Computed values

According to DFT-PBEsol, InAlS₂ (Cm) (remark: without LO-TO splitting) has an ω_max(Γ) of 497 cm⁻¹.
According to r²SCAN+D3(BJ), Ag₂CdSiS₂Se₂ (C2) has a hole conductivity effective mass (directional harmonic mean) of 1.044 m0.
At the DFT-PBEsol level, spinel CoFe2O4 (Fd-3m) (at 6 GPa) shows a largest single-site spin moment (m_max) of 2.170 μ_B.
At the DFT-PBEsol level, Ba₄BiI₅ (Immm) shows an atomic volume of 47 Å^3/atom.